DFT results

According to r2SCAN, Bi₇Ru₃O₁₈ (Cm) has a ΔE_hull of 0.0 meV atom⁻¹, a cohesion energy of 4.31 eV atom⁻¹, a density of 8.76 g/cm3 and a ΔH_f (incl. SOC) of -1.123 eV atom⁻¹.
According to r2SCAN+rVV10, TlMgMnTe3 (P21/m) has a calculated minimum direct band gap of 0.46 eV and a bandgap calculated with spin–orbit coupling (SOC) of 0.08 eV.
At the r2SCAN level, Mg₆CuAg₅ (Cmmm) shows a reflectance at 450 nm of 83 %, a reflectance at 550 nm of 79 %, a reflectance at 633 nm of 66 % and a reflectance at 650 nm of 66 %.
At the r2SCAN level, Sr₃O₂(PO₄) (Cmc2₁) shows an electron m* (∥ c) of 1.3 mₑ.
According to r2SCAN + spin-orbit coupling, SrCuZn2F8 (Cmmm) has a spin magnetization of 0.07 T.
According to r2SCAN, MgCrRu₂ (P4/mmm) has a perceptual lightness L* of 83, an a* (CIELAB colour) of 2, a b* of -1 and a chroma C* of 2.
At the r2SCAN level, Rb₃Pa₂PuO₉ (P-3m1) shows an effective mass of conduction electrons within the a–b plane of 18 mₑ.
At the r2SCAN level, Ti₃CSbN (P-3m1) shows a titanium 3d occupation number per atom of 2.8, a mean energy of the filled titanium 3d states measured from the Fermi level of -3.05 eV, a carbon 2p occupation number per atom of 3.4, a mean energy of the filled carbon 2p states measured from the Fermi level of -3.61 eV, an antimony 5s occupation number per atom of 1.6 and a mean energy of the filled antimony 5s states measured from the Fermi level of -10.37 eV.